Calculated properties

Crystal & System & Method & Remark & Result \\
\hline
clean (0001) facet of Ru & bis(ethylcyclopentadienyl)ruthenium adsorbed on a full inhibitor layer of phenylphosphonic acid (bound by PhPO3H2 → PC6H6O3* + ½ H2; 1.9 per nm²), 10 Pa gas pressure, 1.57 nm² cell & transition-state theory on rev-vdW-DF2//r²SCAN+rVV10 & not checked against measurements; with estimated vibrations & log10 of the fractional coverage of physisorbed or chemisorbed intact molecules in equilibrium with the gas at 250 °C, not counting reactions -5.2 \\
clean (110) facet of W & reaction [C6H6N]* + HfCp2Cl2 → Cl* + [C6H6N]Hf(C5H5)2Cl* (HfCp2Cl2 = dichlorobis(cyclopentadienyl)hafnium) at a full inhibitor layer of aniline (bound by aniline → C6H6N* + ½ H2; 2.7 per nm²), 10 Pa gas pressure, 1.48 nm² cell & transition-state theory on rev-vdW-DF2//r²SCAN+rVV10 & not checked against measurements; an unconfirmed saddle; with estimated vibrations & lg(k/s⁻¹) for the reaction starting from the adsorbed state, 250 °C -0.5 \\
amorphous SiO2 with 4.1 OH per nm² & bis(ethylcyclopentadienyl)ruthenium adsorbed on a full inhibitor layer of (dimethylamino)dimethyl(octyl)silane (bound by SiMe2(nOct)(NMe2) + H* → SiC10H23* + C2H7N; 2.8 per nm²), less one molecule per cell,, 1.45 nm² cell & transition-state theory on HSE06-D3(BJ)//r²SCAN+rVV10 & not checked against measurements; a better pose may have been missed; one patch of a glass that a learned potential made; the reference layer relaxed to a lower form; the slab has a lower form; with estimated vibrations & Arrhenius E$_{des}$ for intact molecular desorption at 250 °C 0.78 eV; common logarithm of k$_{des}$ in s⁻¹ for the molecularly adsorbed species leaving intact at 150 °C 8.9; common logarithm of k$_{des}$ in s⁻¹ for the molecularly adsorbed species leaving intact at 250 °C 10.7; common logarithm of k$_{des}$ in s⁻¹ for the molecularly adsorbed species leaving intact at 350 °C 11.9 \\
amorphous HfO$_{2}$ surface bearing 6.7 OH groups per nm² & reaction O-H* + HfCp(NMe2)3 → O-Hf(C5H5)(NMe2)2* + HNMe2 (HfCp(NMe2)3 = (cyclopentadienyl)tris(dimethylamido)hafnium) at a full inhibitor layer of trimethoxy(phenyl)silane (bound by SiPh(OMe)3 + H* → SiC8H11O2* + CH4O; 2.5 per nm²), less one molecule per cell,, 1.19 nm² supercell & r²SCAN+rVV10 & a surface atom is drawn up, over an unknown barrier; an unconfirmed saddle; one patch of a glass that a learned potential made; the reference layer relaxed to a lower form & d$_{TS}$(H–N), reacting atoms 1.46 Å; d$_{TS}$(Hf–O), reacting atoms 2.35 Å; d$_{TS}$(O–H), reacting atoms 1.08 Å; d$_{TS}$(Hf–N), reacting atoms 2.20 Å \\
bare (100) face of TiN & reaction 4 PC8H18O3* → P2C16H34O5* + PC8H19O3* + PC8H17O3* + H2O* at a full inhibitor layer of octylphosphonic acid (bound by OctPO3H2 → PC8H18O3* + ½ H2; 5.0 per nm²), 1.78 nm² supercell & transition-state theory on r²SCAN+rVV10 & this method missed its lab check on layers' densities and losses; a higher saddle may lie on the way; other bonds change too; the products may lie far above their lowest places; the saddle may be that of another motion; with estimated vibrations & log10 of the back-reaction rate constant in s⁻¹ at 250 °C 6.1 \\
amorphous TiO$_{2}$ surface with 4.1 OH groups per nm² after tetrakis(dimethylamido)molybdenum reacts with O-H* to form O-Mo(NMe2)3* and release dimethylamine & reaction Mo(NMe2)3* + H2 → MoH(NMe2)2* + HNMe2, 10 Pa gas pressure, 1.46 nm² cell & transition-state theory on HSE06-D3(BJ)//r²SCAN+rVV10 & not checked against measurements; its electronic state is in doubt; one patch of a glass that a learned potential made; the precursor's own reaction is doubtful & activation energy from the local Arrhenius slope for gaseous product desorption at 250 °C 1.42 eV; log10(k$_{des}$/s⁻¹) of the gaseous product at 250 °C 3.7 \\
amorphous MoO$_{3}$ with 4.1 OH/nm² (model of the native oxide on Mo) & reaction [C4H12NSi]* + Ru(tmm)(CO)3 → [C4H12NSi]Ru(tmm)(CO)2* + CO (Ru(tmm)(CO)3 = tricarbonyl(trimethylenemethane)ruthenium) at a full inhibitor layer of bis(dimethylamino)dimethylsilane (bound by SiMe2(NMe2)2 + H* → SiC4H12N* + C2H7N; 2.0 per nm²), less one molecule per cell,, 10 Pa gas pressure, 1.46 nm² cell & transition-state theory on rev-vdW-DF2//r²SCAN+rVV10 & not checked against measurements; from a constrained structure, not a true saddle; its electronic state is in doubt; one patch of a glass that a learned potential made; with estimated vibrations & lg(k/s⁻¹) for the reaction starting from the adsorbed state, 250 °C -5.5 \\
amorphous Al2O3 with 7.2 OH per nm² & reaction [C2H5O]* + Mo(NtBu)2(NMe2)2 → NMe2* + [C2H5O]Mo(NtBu)2(NMe2) (Mo(NtBu)2(NMe2)2 = bis(tert-butylimido)bis(dimethylamido)molybdenum) at a full inhibitor layer of ethanol (bound by EtOH + OH* → C2H5O* + H2O; 5.4 per nm²), less one molecule per cell,, 1.11 nm² cell, gas at 10 Pa & transition-state theory on rev-vdW-DF2//r²SCAN+rVV10 & not checked against measurements; crowded by its periodic images; from a constrained structure, not a true saddle; one patch of a glass that a learned potential made; the constraint may raise the top; the slab has a lower form; with estimated vibrations & lg(k/s⁻¹) for the reaction starting from the adsorbed state, 250 °C -8.4 \\